[HSE06] α-Al2O3 (space group R-3c), Si on Al's site next to a vacancy of O, charge 0, spin 1/2, about C1 symmetry, nucleus: Al with 5 O at 1.85 to 2.00 Å, 3.48 Å from the atom with the most spin (remark: this charge is never the stable one; the isotropic part lacks core polarization): principal ²⁷Al hyperfine value (smallest in size) = 245 MHz, principal ²⁷Al hyperfine value (middle in size) = 245 MHz, principal ²⁷Al hyperfine value (largest in size) = 291 MHz